| Compound | Case | Functional | Result |
|---|---|---|---|
| tetragonal (P42/nmc) HfO2 with Zr on 75% of the cation sites, the dopants occupying adjacent cation planes in turn, normal to the c axis of the polar phase | σ = 0, Zr24Hf8O64 supercell | r²SCAN+rVV10 | mean Born effective charge of Zr 5.42 e; mean Born effective charge of Hf 5.36 e; mean Born effective charge of O -2.70 e |
| wurtzite Al0.75Sc0.25N with Zn on 2.08% of the cation sites and Zr on 2.08% of the cation sites | stress-free, one quasi-random Al34Sc12ZrZnN48 cell | r²SCAN+rVV10 | mean Born effective charge of Zr (perpendicular to c) 4.01 e; mean Born effective charge of Zr (along c) 4.39 e; mean Born effective charge of N (perpendicular to c) -2.73 e; mean Born effective charge of N (along c) -2.88 e |